DFT results

| Crystal | Space group | System | Method | Remark | Result |
|---|---|---|---|---|---|
| single Ir impurity atom in densified SiO2 glass | - | q = +3, average of the lowest-energy sites of the cells | r2SCAN | the glass is a bond-switching model | Bader charge of Ir 1.49 e; net spin moment 0.0 μB |
| extra Ir atom in phosphosilicate glass with one P to eight Si | - | q = -1, average of the lowest-energy sites of the cells | r2SCAN | the glass is a bond-switching model | Bader charge of Ir -0.41 e; net spin moment 0.0 μB |
| monoclinic ZrO2 | P21/c | Ir on Zr's site, charge -3, atom: Ir with 4 O at 2.00 to 2.08 Å and 2 Zr at 2.68 to 2.78 Å, part of the defect | r2SCAN | - | Bader charge of Ir (ground state) 0.57 e |
| osmium (Os) | P63/mmc | Ir diffusion via vacancies, substitutional on the Os site, paired with V_Os | r2SCAN | - | Bader charge of Ir (in the lowest state) -0.34 e; magnetic moment of Ir (in the lowest state) 0 μB; relaxation volume (in the lowest state) -4.0 Å³; shortest Ir-Os distance (in the lowest state) 2.67 Å |